{"formula": "single water molecule incorporated molecularly or as two hydroxyl groups in amorphous InGaZnO4 with a low density of 5.53 g cm⁻³", "case": "at a site beside a void where it rests at charge 0 as two hydroxyls, with O bonded to In at 2.14 Å, In at 2.21 Å, In at 2.26 Å, and O bonded to In at 2.14 Å, In at 2.20 Å, Fermi level at the conduction band minimum, against water vapour", "xc": "DD-PBE0", "remark": "a learned potential made the glass; not checked against measurements, and a related check on crystals missed; without dispersion; one site in one model", "formation energy (charge 0) [eV]": -1.32}
{"formula": "CH3CCHC adsorbed on the Ru(10-15) surface", "xc": "RPBE//rev-vdW-DF2", "remark": "the same calculation in rev-vdW-DF2 missed its lab check", "formation energy (against CH4(g) and H2(g)) [eV]": 3.86}
{"formula": "atomic hydrogen adsorbed on the Mo(110) surface at a cyclopentadienyl precoverage of 2.3 nm⁻²", "case": "in-plane cell area 1.75 nm²", "xc": "optB88-vdW//rev-vdW-DF2", "remark": "the same calculation in rev-vdW-DF2 missed its lab check on clean surfaces", "formation energy (against H2(g)) [eV]": -0.66}
{"formula": "OH adsorbed on Ir(111) precovered with 7.8 CH per nm²", "case": "1.03 nm² cell", "xc": "optB88-vdW//rev-vdW-DF2", "remark": "the same calculation in rev-vdW-DF2 missed its lab check on clean surfaces", "formation energy (against H2O(g) and H2(g)) [eV]": 0.19, "change in adsorption energy from the clean surface (positive if weaker) [eV]": 0.01}